DFT results

At the PET-MAD-S 1.6+D3(BJ) (machine-learned potential) level, IAtCl2 (P-1) (at a pressure of 0.5 GPa) shows a cell volume per atom of 33 A^3/atom. According to SCAN, Ba2LiAg3In4 (P-4m2) has a cell volume per atom of 27 A^3/atom. At the RPA@r2SCAN level, GaSeF (C2/m) shows a formation energy per atom of -1.5 eV atom⁻¹. At the optB86b-vdW level, ordered Hf0.5Zr0.25Ti0.25N (Pmmm) (remark: doubtful: it includes the strain energy of another functional's geometry) shows a formation energy per atom of -2.0 eV atom⁻¹.